Calculated properties

HfZrCu (#129) / r²SCAN / ΔH_f: -0.15 eV/atom